DFT results

β-ZrF4(100) + 1 ZrF4 unit, reaction Zr(THF)2* + 4 F* → ZrF4(THF)2(g) at the added Zr atom (originally bonded to 6 F), surface unit cell of 1.54 nm²
functional: HSE06-D3(BJ)//r²SCAN+rVV10
remark: not checked against measurements; a state may be metastable
energy required for desorption of the etch product: 2.68 eV

fluorine-terminated m-HfO2(-111) with a F surface density of 18.3 nm⁻², reaction Hf(CF3COO)* + 3 F* → Hf vacancy + HfF3(CF3COO)(g) at a top Hf atom (originally bonded to 6 F; already out on the surface, 6.3 Å from its lattice site), 1.31 nm² cell of a rebuilt version of the surface
functional: HSE06-D3(BJ)//r²SCAN+rVV10
remark: not checked against measurements; the surface has many rebuilt forms, and lower ones may exist; the surface is metastable, as it has a lower form
energy required for desorption of the etch product: 3.01 eV